Ge2SiN4 (Imma, No. 74) (-1% (001) biaxial strain) was studied in SevenNet-0+D3(BJ) (machine-learned potential), where its energy relative to the unstrained cell equals 2.113 meV/atom and its mean in-plane stress, positive in tension equals -3.647 GPa.
Within r2SCAN meta-GGA, SrCaZr2O6 (Cmmm, No. 65) is found to have a lattice constant a of 8.049 Å, a lattice constant b of 8.118 Å, a lattice constant c of 4.160 Å, a density of 4.963 g/cm³ and a mean distance to the nearest neighbour of 2.179 Å.